formula & symmetry & case & functional & computed E$_g$^dir [eV] \\
\hline
AlTaO4 & Cmc21 & on the lattice of ScTaO4 & PW91 & 3.514 \\